{"formula": "H-covered Si(111) at 7.8 H atoms/nm², starting from the clean (2×2) reconstruction with adatoms and rest atoms", "case": "removal of one surface atom as SiH(g), simulation cell with a 1.53 nm² cross-section parallel to the surface", "xc": "HSE06//r2SCAN+rVV10", "remark": "not checked against measurements; a rebuilt layer, which a real surface needn't reach; an upper bound", "removal energy at the easiest site found, with any ligands taken from the surface [eV]": 5.58}